crystal  space group  system  method  remark  result
ordered Cd0.8Mg0.2Se  I-4m2, #119  -  r2SCAN meta-GGA  -  lowest Γ-point phonon frequency excluding acoustic modes (imaginary reported as negative) 35.46 cm^-1; average electronic part of the relative permittivity 5.940; directionally averaged long-wavelength refractive index 2.437
Ta2WNb  F-43m, #216  -  TM  -  volume 17 Å³/atom
SrMoIr  P4/nmm, #129  -  HSE12s  -  volume 24 Å³/atom
W7Ge  Pm-3, #200  -  MACE-MPA-0 (machine-learned potential)  -  formation energy per atom 0.1 eV/atom
In2AlGaSbAs3  Cm, #8  -  SCAN+rVV10  -  volume 27 Å³/atom
tin monocarbide  P3m1, #156  (0001) in-plane biaxial strain of +0.8%  MACE-MPA-0 (machine-learned potential)  -  volume 16 Å³/atom
ordered Sc0.8In0.2N  Immm, #71  -  DFT (PBEsol)  doubtful  static ε_r 47
V4GeSn3  P-43m  -  PET-OMat-S (machine-learned potential)  not the ground state  lowest Γ-point phonon frequency excluding acoustic modes (imaginary reported as negative) -59.57 cm^-1
GaAlAsSb  Pmc21, #26  -  r2SCAN meta-GGA  -  lattice parameter a 4.173 Å; lattice parameter b 7.218 Å; lattice constant c 6.876 Å; density 4.705 g/cm3; mean NN distance 2.516 Å
VRu2Si  P4/mmm, #123  -  rev-vdW-DF2  doubtful: it includes the strain energy of another functional's geometry  formation energy per atom -0.4 eV/atom
AuAlS2  I4/mcm  -  DFT (PBEsol)  -  calculated band gap E_g 0.0 eV
CsLaIn2Br6  R3  -  HSE06 hybrid DFT  -  calculated minimum direct band gap 4.027 eV
PtInF6  C2/m, #12  -  r²SCAN+rVV10  without LO-TO splitting  ω_max(Γ) 534 cm^-1
BaSrZn2SiAl  P3m1, #156  -  PET-MAD-S 1.6 (machine-learned potential)  -  volume 27 Å³/atom
InAl5N4P2  R3, #146  -  r2SCAN meta-GGA  -  density 3.382 g/cm3; mean NN distance 1.969 Å; lattice parameter a 5.950 Å; lattice constant c 17.66 Å; mean bond length between the P site and its 4 nearest neighbours 2.348 Å
BaMg5P4  P-3m1, #164  uniaxial strain ∥ [1-100]: +2.25%  vdW-DF2  -  volume 23 Å³/atom
ordered BeS0.5Te0.5  I-42d, #122  -  GAM  -  C13 42.04 GPa; C33 116.3 GPa; C44 60.57 GPa; Poisson's ratio (Voigt–Reuss–Hill average) 0.201; longitudinal sound speed in the polycrystalline material 5.807 km/s; v_t (polycrystal) 3.554 km/s
Mn2RhB2  Cmmm, #65  strained +3% in shear between [010] and [001]  DFT-LDA  -  total magnetic moment per atom 1.0 μB per atom
MgCdZn2S4  I-42m, #121  -  r²SCAN+D3(BJ)-ATM  -  electron band mass 0.21 mₑ
RbNaCdSnS4  I-4, #82  -  PET-OMAD-S (machine-learned potential)  -  C44 13.15 GPa; Poisson's ratio (Voigt–Reuss–Hill average) 0.320; longitudinal sound speed in the polycrystalline material 3.423 km/s; v_t (polycrystal) 1.761 km/s; Θ_D (elastic) 195.6 K
ordered In0.5Al0.5Sb  P-4m2, #115  (001) in-plane biaxial strain of +1%  DFT (PBEsol)  -  total energy per atom referenced to zero strain 1.168 meV/atom; ⟨σ_∥⟩ (tension positive) 0.668 GPa
Zr4CN2  I4/mmm, #139  -  r²SCAN+SOC  -  formation energy per atom -1.4 eV/atom
Ti2WNi  P4/mmm, #123  -  SevenNet-l3i5 (machine-learned potential)  without LO-TO splitting  ω_max(Γ) 245 cm^-1
SrHgIn2Ge  I4mm  -  DFT (PBEsol)  -  lattice parameter a 4.714 Å; lattice constant c 11.68 Å; density 7.556 g/cm3; mean NN distance 2.888 Å; shortest In nearest-neighbour distance 2.837 Å; maximum first-shell bond length around indium 2.885 Å
WTaNbMo3  Cmm2, #35  -  DFT (PBEsol)  -  bulk resistivity at room temperature 6 uOhm cm
SbAlO2S  P4mm, #99  -  HISS  -  lowest Γ-point phonon frequency excluding acoustic modes (imaginary reported as negative) -100.6 cm^-1
Hf2PdIn  P4/mmm, #123  using the Hf2CuIn cell parameters  HSE06 hybrid DFT  -  density of states within about 0.2 eV of the Fermi energy 0.767 states/eV per atom; Fermi velocity averaged over the Fermi surface 3.925 10⁵ m/s
TaW2MoSi8  Pmmm, #47  -  PET-OMat-S (machine-learned potential)  -  polycrystalline shear modulus in the Voigt-Reuss-Hill approximation 153.0 GPa; isotropic Young's modulus in the Voigt–Reuss–Hill (VRH) scheme 366.2 GPa; Poisson's ratio (Voigt–Reuss–Hill average) 0.197; longitudinal sound speed in the polycrystalline material 6.845 km/s; v_t (polycrystal) 4.206 km/s; Θ_D (elastic) 574.6 K
HfZr2S2Se4  P3m1, #156  (0001) in-plane biaxial strain of +0.75%  r²SCAN+D3(BJ)  -  lattice parameter a 3.763 Å; lattice constant c 18.17 Å; density 5.522 g/cm3; mean NN distance 2.632 Å; shortest Hf nearest-neighbour distance 2.557 Å; maximum first-shell bond length around hafnium 2.684 Å
Hg5SSeTe3  Cm, #8  -  MS-PBEl  doubtful: it includes the strain energy of another functional's geometry  formation energy per atom -0.2 eV/atom
Cr3N2  R-3m, #166  -  SevenNet-0 (machine-learned potential)  -  volume 9 Å³/atom
Zr2VCr  R-3m, #166  -  DFT (PBEsol)  -  K_0 109 GPa